{"compound": "bare CoSi2(111), ending in a Si-Co-Si trilayer", "system": "surface Si atom (bonded to 3 Co and 2 Si, and to Al of the adsorbate; level with the adsorbate-free surface's top heavy atom; one of 3 alike) beside reacted AlMe3 (split into CH3Al (on Co and Si) and 2 × CH3 (on Si)), coverage 0.91 per nm²", "method": "r²SCAN+rVV10", "remark": "other products may be lower", "minimum Si–Co bond length [Å]": 2.19, "maximum Si–Co bond length [Å]": 2.27, "smallest bond length d(Si–Si) [Å]": 2.53, "d_max(Si–Si) [Å]": 2.55, "Si–Al(ads) bond length [Å]": 2.55}